First-principles data

Q: What does DFT-PBEsol give for trigonal strontium cadmium arsenide SrCd2As2 (space group #164) (+3% uniaxial deformation along [1-100], cell otherwise fixed)?
A: The lowest zone-center optical phonon frequency (negative if imaginary) is 57.96 cm^-1.

Task: estimate the DFT (r2SCAN) result for Ga2S3 (space group R-3).
Answer: lowest zone-center optical phonon frequency (negative if imaginary) 75.94 cm^-1

Task: estimate the PET-MAD-S 1.6 (machine-learned potential) result for cubic C1 Ge3 Ta4 (space group #215).
Answer: lowest zone-center optical phonon frequency (negative if imaginary) -25.41 cm^-1

Task: estimate the SevenNet-l3i5 (machine-learned potential) result for TiMo (space group Cmmm) (-1.6% uniaxial strain along [010]).
Answer: lowest zone-center optical phonon frequency (negative if imaginary) 110.9 cm^-1

Task: estimate the DFT (LDA) result for SnGeTe2 (space group R-3m).
Answer: lowest zone-center optical phonon frequency (negative if imaginary) -45.55 cm^-1

Task: estimate the SevenNet-0 (machine-learned potential) result for monoclinic Ge2 Mg1 Mn1 N4 (space group #8).
Answer: lowest zone-center optical phonon frequency (negative if imaginary) -156.3 cm^-1

Q: What does GFN1-xTB (tight binding) give for trigonal C1 Ge5 Sn2 (space group #156)?
A: The lowest zone-center optical phonon frequency (negative if imaginary) is -38.26 cm^-1.

Q: What does SevenNet-0 (machine-learned potential) give for orthorhombic Ge3 Si2 Sn1 (space group #44) (-1% strain applied along the [001] axis)?
A: The lowest zone-center optical phonon frequency (negative if imaginary) is 66.01 cm^-1.